First-principles data

## α-cristobalite SiO<sub>2</sub>(101) at a single-silanol coverage of 4.9 groups/nm², etch step H(g) → H (on the site's own Si), with the surface's Si-C parted (the first reaction of H• near the Si-O back bond of (*CH2)2(*O)SiF; CH2 in place of two of the site's O neighbours), A<sub>cell</sub> = 1.63 nm²
transition-state theory on HSE06-D3(BJ)//r2SCAN+rVV10 with a CCSD(T) cluster correction results
remark: this method missed its lab check on barriers; another bond may react more easily; semilocal DFT tends to lower or remove radicals' barriers
log₁₀ of the barrier-crossing rate (s⁻¹ per free site) from the gas phase at 25 °C and 1 Torr: -12.0
log₁₀ of the barrier-crossing rate (s⁻¹ per free site) from the gas phase at 250 °C and 1 Torr: -4.8
log₁₀ of the barrier-crossing rate (s⁻¹ per free site) from the gas phase at 600 °C and 1 Torr: -1.0

## α-Al<sub>2</sub>O<sub>3</sub>, pair made of an Y substitutional on Al and a La substitutional on Al, charge +2, spin 1, about C1 symmetry, nucleus: Al with 5 O at 1.78 to 2.01 Å, 2.28 Å from the atom with the most spin
DD-PBE0 on HSE06 geometries results
aluminum-27 nuclear quadrupole coupling eQV_zz/h: 7.66 MHz
spin density integrated over the atom's Voronoi cell: -0.007 electrons

## Ir(111) (clean surface), C atom (bonded to H and 2 C) of intact adsorbed Ir(acac)3, 0.63 nm⁻² coverage
r2SCAN on r2SCAN+rVV10 geometries results
remark: a charge-transfer final state, so the main line may lie higher
Bader charge on core-ionised C, counting the hole's positive charge: -1.26 e
adsorbate's uptake of Bader electrons in response to core ionisation (overstates the charge transfer): 0.79

## reaction Ru(cymene)(chd)* → Ru(cyclo[CH2CHCHCHCHCH])(cymene)* + H* on Ru(10-15) precovered with 11.8 H per nm², 1.69 nm² cell, chd: 1,3-cyclohexadiene, cymene: p-cymene
harmonic transition-state theory on RPBE//rev-vdW-DF2 results
remark: an adsorbate's ring lies on the surface, and has nearly left its metal; an adsorbed state may be short-lived; it may split as it lands; no saddle, as the path falls straight to the products; may be too fast, as any rise to the separated fragments isn't counted; the reactant is unbound in this method, so this means little
log10(k<sub>1</sub>/s⁻¹), forward step, T = 200 °C: 11.6
log10(k<sub>1</sub>/s⁻¹), forward step, T = 300 °C: 11.8
log10(k<sub>1</sub>/s⁻¹), forward step, T = 400 °C: 11.9

## unmodified platinum (111), ordered monolayer of the phosphonic acid C7H9O3P (R-PO(OH)2 → RPO3H* + ½ H2, R = benzyl), packing density 4.28 molecules/nm², 2 per supercell
optB88-vdW on rev-vdW-DF2 geometries results
remark: this kind of calculation missed its lab check; such changes were mostly too negative; noisy by about 0.05 eV
work-function modification Δϕ due to the coating: -1.78 eV

## monoclinic HfO<sub>2</sub>, Ni interstitial, μ<sub>tot</sub>(q = +3) = 1 μB, μ<sub>tot</sub>(q = +2) = 0 μB
DD-r2SCAN results
configuration coordinate displacement ΔQ for the +3/+2 transition: 2.31 amu^½ Å
maximum ionic displacement between the +3 and +2 charge states: 0.16 Å

## Si (P63/mmc), hexagonal-diamond structure, in tension along [0001], other stresses relaxed
DFT (r2SCAN) results
d(Si–Si) (most elongated Si–Si bond, tensile strain ε = 0%): 2.369 Å
d(Si–Si) (most elongated Si–Si bond, tensile strain ε = 1%): 2.385 Å
d(Si–Si) (most elongated Si–Si bond, tensile strain ε = 2.5%): 2.410 Å
d(Si–Si) (most elongated Si–Si bond, tensile strain ε = 5%): 2.455 Å
d(Si–Si) (most elongated Si–Si bond, tensile strain ε = 7.5%): 2.507 Å
d(Si–Si) (most elongated Si–Si bond, tensile strain ε = 10%): 2.564 Å

## F-doped Mo(110)/bilayer graphene coincidence interface, one solute per 1.12 nm² of interface, 16:22 surface-cell match, rotation angle 6.2°, graphene under -0.1% and -2.6% in-plane strain
r2SCAN+rVV10 results
remark: not checked against measurements; an idealized interface, with no sites tried inside the graphene
free-surface segregation energy from a substitutional site in bulk Mo (negative if bound) (solute on the graphene fracture surface): -2.20 eV

## Bi on Ta's site in amorphous Ru37Ta37N26, mean over sites
DFT (r2SCAN) results
remark: not checked against measurements; a learned potential made the glass; only 2 sites gave a value
substitution energy relative to bulk Bi and bulk Ta: 3.29 eV

## wurtzite Al<sub>0.67</sub>Sc<sub>0.33</sub>N(0001) capacitor with short-circuited Mo(110) electrodes, 8 cation planes thick, ordered alloy with zigzag chains of the rarer cation, bcc Mo strained to fit the film, abrupt single-domain model, with 1/3 N removed and 1/3 O added for each outermost cation at its top interface, polarized toward the top interface
TASK on r2SCAN+rVV10 geometries results
remark: the same calculation in HSE06 missed its lab check
electron barrier height for polarization directed away from the interface: 1.34 eV
electron Schottky barrier height with polarization pointing toward the interface: 1.16 eV
Schottky barrier for holes Φ<sub>Bp</sub> (P away from the contact): 2.58 eV
p-type Schottky barrier with polarisation pointing towards the interface: 2.76 eV

## sinoite (Si<sub>2</sub>N<sub>2</sub>O), pair made of a P substitutional on Si and a B substitutional on Si, charge +1, spin 1/2, about C1 symmetry, nucleus: N with 1 B at 1.66 Å and 2 Si at 1.81 to 1.82 Å, with the most spin
r2SCAN on HSE06 geometries results
remark: not fully relaxed
¹⁴N NQCC: 3.24 MHz
spin density integrated over the atom's Voronoi cell: 0.724 electrons

## Ce-substituted α-Ga<sub>2</sub>O<sub>3</sub> (R-3c) ([Ce] = 2.6×10²¹ cm⁻³, 6.25% of Ga sites), neutral dopants in a periodic supercell, undoped r2SCAN lattice parameters, without SOC
TASK on r2SCAN geometries results
remark: not checked against measurements; dopant states pin the Fermi level, so the carrier count is an estimate; the valence band edge is ill-defined
mean energy of the lowest majority-spin Ce f level in the conduction band (above the valence band edge): 5.03 eV
bottom of the lowest majority-spin Ce f level in the conduction band (above the valence band edge): 4.93 eV
top of the lowest majority-spin Ce f level in the conduction band (above the valence band edge): 5.03 eV
filling of the lowest majority-spin Ce f level in the conduction band: 94 %
share on Ce of the lowest majority-spin Ce f level in the conduction band: 97 %

## Rh (Fm-3m), step along [001] on the (110) surface, unreconstructed, one layer high, from the vicinal (320) surface with terraces 6.7 Å wide
DFT-PBEsol results
remark: rough, as it depends on the slab's thickness; such dipoles came out smaller than the few measured ones
dipole moment per step-edge period μ<sub>step</sub> (positive for a work function decrease): 0.019 D

## Si-Si bond cleavage in SiF<sub>3</sub>-Si(OH)<sub>3</sub> (a cluster model of silicon) by HF<sub>2</sub>⁻ in aqueous solution, plus 3 explicit H2O, etchant conc. 1 M, proceeding associatively
ωB97M-V/SMD//B3LYP-D4 results
remark: this method missed its lab check
electronic energy of the reactant complex relative to the isolated reactants: -59.6 kJ/mol
electronic energy of TS1 (Si–F bond formation) relative to the isolated reactants: -67.2 kJ/mol
E<sub>el</sub>(INT1, adduct) − E<sub>el</sub>(separated reactants): -98.8 kJ/mol
ZPE-uncorrected electronic energy of TS2 relative to separated reactants, Si-F forming plus H transfer: -72.7 kJ/mol
electronic energy of the second intermediate (adduct) relative to the isolated reactants: -101.0 kJ/mol
electronic energy of the third transition state relative to the separated reactants (Si-Si breaks): -45.5 kJ/mol

## GaN, pair made of a P substitutional on N and a P substitutional on N, charge +1, spin 1/2, about Cs symmetry, nucleus: Ga with 3 N at 1.92 to 1.93 Å and 1 P at 2.23 Å, 2.23 Å from the atom with the most spin, mean of 2 alike
PBEsol on HSE06 geometries results
remark: this charge is never the stable one; the isotropic part lacks core polarization
isotropic hyperfine parameter a(⁶⁹Ga): -20.6 MHz
anisotropic part (A∥ − a<sub>iso</sub>)/2 of the ⁶⁹Ga hyperfine interaction: -1.13 MHz

## the gas-phase dissociative electron attachment e⁻ + Sb(NCO)3 → Sb(NCO)2 + NCO⁻
r2SCAN-D4//ωB97X-D3(BJ) results
remark: not checked against measurements
thermochemical onset at 0 K: -0.07 eV

## β-Si<sub>3</sub>N<sub>4</sub>, pair made of a N vacancy and a Hf substitutional on Si, lowest-energy configuration for each charge state
hybrid DFT (HSE06) results
remark: the supercell may bias an open shell's anisotropy; not checked against measurements
lowest eigenvalue of the elastic dipole tensor in charge state 0 (positive for lattice expansion): 9.0 eV
middle principal value of the elastic dipole tensor P<sub>ij</sub> at q = 0 (positive = expands the crystal): 10.6 eV
largest eigenvalue of the defect force-dipole tensor at charge 0 (positive when the defect expands the lattice): 11.7 eV

## bare In<sub>0.5</sub>Ga<sub>0.5</sub>As(110) surface, surface Ga atom (bonded to 3 As, and to Cl of the adsorbate; 0.4 Å below the adsorbate-free surface's top heavy atom) beside reacted SiCl4 (split into Cl3Si (on As) and Cl (on Ga)), 0.69 nm⁻² coverage
HSE06 ΔSCF on r2SCAN+rVV10 geometries results
remark: its lab check passed, but had no case like this; the alloy is an ordered stand-in; other products may be lower
binding energy offset of the gallium 2p3/2 photoemission peak from the substrate's own peak: 0.15 eV

## NMe3 adsorbed on bare monoclinic ZrO2(-111), non-dissociative adsorption, θ = 0.75 nm⁻²
r2SCAN+rVV10 results
E<sub>def</sub>(surface): 0.27 eV
adsorbate strain energy (distortion/interaction analysis): 0.06 eV
interaction energy between the deformed adsorbate and the deformed surface: -1.79 eV
change in nonlocal dispersion energy on adsorption: -0.44 eV

## Au (Fm-3m, cubic), vacancy-mediated Cd diffusion, substituting for Au, as a complex with a vacant Au site
DFT (r2SCAN) results
remark: not checked against measurements
migration barrier in all three dimensions: 0.47 eV
highest saddle-point energy for solute jumps, relative to the most stable solute–vacancy pair: 0.38 eV
solute–vacancy binding energy (positive = attractive): 0.03 eV

## reaction Mo(C6H6)* → Mo(cyclo[CCHCHCHCHCH])* + H* on Mo/Si-terminated tetragonal MoSi2(110)
RPBE//rev-vdW-DF2 results
remark: this method puts whole depositions too far uphill
Δ<sub>r</sub>E for separately adsorbed species: 0.75 eV

## the gas-phase silylation Sc(N(CH3)2)3 + SiH4 → Sc(N(CH3)2)2(SiH3) + HN(CH3)2
ωB97X-D3(BJ) results
Sc–N bond distance (reacting bond, first reactant): 2.00 Å
Mayer bond order of the first reactant's reacting scandium–nitrogen bond: 0.88
Hirshfeld charge of Sc in the first reactant: 0.68 e
length of the reacting H–Si bond in the second reactant: 1.48 Å
BO_Mayer(H–Si) of the reacting bond in reactant 2: 0.96

## elementary step Al(CH<sub>3</sub>)<sub>3</sub>* → Al(CH<sub>3</sub>)<sub>2</sub>* + CH<sub>3</sub>* on CoAl(110) (Al/Co termination) precovered with 6.6 CO per nm², slab cell with a surface area of 0.91 nm²
r2SCAN+rVV10//rev-vdW-DF2 results
remark: the same calculation in rev-vdW-DF2 missed its lab check on clean surfaces' barriers; the layer rearranges into a higher form than its reference, and a lower one may exist; no saddle, as the path falls straight to the products; the slab's lower magnetic state isn't used; DFT didn't follow the whole path; the top lies below the separated reactants or products
ΔE from the separately adsorbed products to the top of the proposed path: 1.06 eV
apparent barrier along the proposed path, referenced to the gas-phase reactant: -1.00 eV

## ZnO, pair made of a Si substitutional on Zn and a N substitutional on O, charge +1, Cs symmetry, local vibrational mode: the 6th highest of 10
DFT (r2SCAN) results
remark: may lie within the host's longitudinal optical band
mode kinetic energy fraction on the defect N: 0.61
fractional contribution to the mode's kinetic energy from the largest contributor of 3 oxygen atoms 1.69 Å from the defect's silicon: 0.07
mode kinetic energy fraction on O at 1.69 Å from the defect Si atom (2nd highest value among 3 such neighbors): 0.05
mode kinetic energy fraction on the defect Si: 0.03
KE(O)/KE(mode) for O at 1.69 Å from defect Si (3rd highest ratio of 3 such atoms): 0.03
vibration angle of the defect's N atom with respect to the c-axis: 44 deg